Simulation summary

r2SCAN on HSE06 geometries gives a silicon–silicon defect pair (Si_Hf–Si_Hf) in polar orthorhombic hafnium(IV) oxide [Pca21] (charge +1, spin 1/2, about C1 symmetry, nucleus: O with 1 Si at 1.76 Å and 2 Hf at 2.17 to 2.29 Å, 2.23 Å from the atom with the most spin) (remark: a lower, rearranged state exists; the electron may be partly the host's own) a quadrupole coupling eQVzz/h of ¹⁷O of -2.79 MHz and a net spin on the atom (in its Voronoi cell) of 0.240 electrons.
r2SCAN on HSE06 geometries gives Mg on Al's site next to Mg on Al's site in alpha-Al2O3 [R-3c] (charge +1, spin 3/2, about C1 symmetry, nucleus: O with 3 Al at 1.86 to 2.19 Å and 1 Mg at 1.97 Å, 2.95 Å from the atom with the most spin) (remark: the ground state is unsure) a quadrupole coupling eQVzz/h of ¹⁷O of -9.23 MHz and a net spin on the atom (in its Voronoi cell) of 0.536 electrons.
r2SCAN on HSE06 geometries predicts that a hydrogen–silicon defect pair (H_i–Si_Zr) in monoclinic zirconium(IV) oxide (charge 0, spin 1/2, about C1 symmetry, nucleus: O with 1 Si at 1.64 Å and 2 Zr at 2.16 to 2.17 Å, 1.64 Å from the atom with the most spin) (remark: this charge is never the stable one) has a quadrupole coupling eQVzz/h of ¹⁷O of 2.21 MHz and a net spin on the atom (in its Voronoi cell) of 0.032 electrons.